amorphous SiO2/largely crystalline HfO2 with a mixed oxide layer of 75% Mo and 25% Pb
functional: r²SCAN
remark: a learned potential made the glass
gate threshold voltage shift: -0.467 V
additional thickness: 4.177 Å
relative energy per cation (crystalline oxide = 0): -0.409 eV

RuAl (110)/V2MoO8 (010)
functional: r2SCAN+rVV10
remark: this method failed a lab check: work of separation
interface separation energy: 1.99 J/m^2

monolayer PtTeSe stacked on monolayer WSe2
functional: r2SCAN+rVV10 with HSE06 band edges
conduction band offset of the top layer with respect to the bottom layer: -0.918 eV

Pm-3m NdHg(110) on I41/amd HfSiO4(101)
functional: r2SCAN+rVV10
remark: this method failed a lab check: work of separation
interface separation energy: 2.14 J/m^2